Simulation summary

## gaseous ICl3, name: iodine trichloride
ωB97X-D3(BJ) results
min. I-Cl distance (centre to ligand): 2.283 Å
longest centre–ligand distance r_max(I–Cl): 2.419 Å
min ∠Cl-I-Cl: 88 degrees
maximum Cl-I-Cl angle: 177 degrees